Simulation summary

Compound & Space group & Functional & Result \\
\hline
Sn$_{6}$P$_{3}$Se$_{4}$S$_{2}$ & C2/m & BEEF-vdW & density of states N(E) averaged over approximately E$_{F}$ ± 0.4 eV 0.238 states/eV per atom \\
CaNaSbCl$_{6}$ & P312 & PET-OMat-S (machine-learned potential) & volume per atom 29.4 Å^3/atom \\